melt-quenched amorphous 53.5Al₂O₃–21.9La₂O₃–24.6TiO₂ (mol%) by r2SCAN+rVV10 (remark: a learned potential made the glass) → density 4.26 g/cm³